| Crystal | Case | Method | Remark | C_Q(¹⁷O) [MHz] |
|---|---|---|---|---|
| reduced-density amorphous InGaZnO<sub>4</sub> (ρ = 5.53 g cm⁻³) | O atom (bonded to 1 Ga and 2 Zn; 2.51 Å from the defect) at interstitial H (charge -1; as H on metal; nearest metals Zn at 1.8 Å, In at 1.9 Å, Zn at 2.5 Å, Ga at 2.8 Å and In at 3.1 Å) | LAK on r²SCAN geometries | such values missed their lab check; a learned potential made the glass; usually not the lowest form at this charge | 4.79 |